DFT results

Crystal	Space group	Method	Remark	Formation enthalpy [eV/atom]
trigonal Sn₂Ag₂LaSr	P3̄m1, trigonal	DFT-LDA	doubtful: it includes the strain energy of another functional's geometry	-0.58
tetragonal MnPdLaGe₂	I4̄m2, tetragonal	GGA-PBEsol	-	-0.68
tetragonal AlGa₃In₄Sb₈	P4̄m2, tetragonal	r2SCAN meta-GGA	-	-0.22
monoclinic In₂Ag₂SeS₃	C2, monoclinic	SevenNet-0+D3(BJ) (machine-learned potential)	-	-0.45
orthorhombic AgRb₂Br₃Cl	Amm2, orthorhombic	r2SCAN+rVV10	-	-1.48
rhombohedral AlIn₂ScN₄	R3m, rhombohedral	DFT-LDA	-	-1.10
orthorhombic Li₂Rb₃I₅	Immm, orthorhombic	DFT-LDA	doubtful: it includes the strain energy of another functional's geometry	-1.63
tetragonal Ir₃RuHf₂Y₂	I4mm, tetragonal	MACE-MPA-0 (machine-learned potential)	-	-0.82
BaSiCl5F	I4mm	PET-MAD-S 1.6+D3(BJ) (machine-learned potential)	-	-2.09
trigonal AlIn₅Sb₅As	P3m1, trigonal	rSCAN	doubtful: it includes the strain energy of another functional's geometry	-0.26
tetragonal Cu₈Ag	I4/mmm, tetragonal	GGA-PBEsol	-	0.04
orthorhombic AlGaB₂Sb₄	Amm2, orthorhombic	HSE06 hybrid DFT	-	0.20